DFT results

[r2SCAN+rVV10] BiTeO4 in Cc, (20-1) surface: surface energy γ = 0.84 J/m^2
[r²SCAN] Ag16Al15SbSe8S24 in P1, (110) surface: surface energy γ = 0.49 J/m^2
[r²SCAN] monoclinic InO6RuSr2 in #12, (1 1 1) facet: surface energy γ = 1.26 J/m^2
[r2SCAN+rVV10] orthorhombic Zn(NH3)CO3 in #33, (1 0 1) facet: surface energy γ = 0.55 J/m^2
[r²SCAN] tetragonal AlHfRh2 in #139, (2 1 3) facet: surface energy γ = 2.17 J/m^2
[r²SCAN] tetragonal B2MoTi2 in #127, (2 1 1) facet: surface energy γ = 2.99 J/m^2
[r²SCAN] monoclinic In2Mg2Te5 in #5, (2 0 -1) facet: surface energy γ = 0.37 J/m^2
[r2SCAN+rVV10] monoclinic C2F4O4S in #14, (1 0 -1) facet: surface energy γ = 0.13 J/m^2